crystal & symmetry & case & method & calculated energy band gap [eV] \\
\hline
MgCd2Hg2Te5 & #44 & +4.5% biaxial strain in the (001) plane, other dimensions held & GW (G0W0@r2SCAN) & 0.64 \\
PbVS3 & Cmc21 & on the lattice of BaVS3 & r²SCAN & 0.00 \\
KMnVF6 & P312 & - & HSE06 & 3.57 \\
MnPd2Ga & #225 & - & HSE06 & 0.00 \\
PbRuO3 & Pnma & - & HSE06 & 0.00 \\
Ti3NbAl8 & Cm & - & LAK & 0.00 \\
HgMg2S2Te & P3m1 & - & WC & 0.00 \\
In2Al5As6Sb & #160 & +0.75% uniaxial strain along [1-100] & HSE06 & 0.34 \\
CuV4AlTe8 & #111 & - & HSE06 & 0.00 \\
Ag8Ni & #139 & +3% biaxial strain in the (001) plane & LDA & 0.00 \\
Ni5Sn2 & #123 & - & HSE06 & 0.00 \\
NaLiBeGeSe4 & #82 & -0.5% uniaxial strain along [001] & HSE06 & 3.09 \\
Ti4InGaC2 & #166 & - & HSE06 & 0.00 \\
Cd4HfSiO8 & #10 & - & GW (G0W0@r2SCAN) & 2.54 \\
Zn2ScPN4 & I-4 & - & HSE06 & 3.40 \\
SrPdCuZn & #160 & - & HSE06 & 0.00 \\
TiMo3Si8 & #6 & on the lattice of TiMo3Ge8 & PBEsol & 0.00 \\
IrPtAg3Al5 & #99 & on the lattice of IrPtNi3Al5 & HSE06 & 0.00 \\
LuSe & #194 & on the lattice of LuTe & PBEsol & 0.00 \\
La2Zn6SiGe & #38 & - & HSE06 & 0.00 \\
TaW2ReS8 & Cm & +2% uniaxial strain along [001] & r2SCAN-L & 0.00 \\
In4AlP2As3 & #160 & - & HSE06+D3(BJ) & 0.91 \\
TaVP2O10 & #99 & - & N12 & 1.38 \\
beta-oxygen (O) & - & at 1.5 GPa & TPSS & 1.50 \\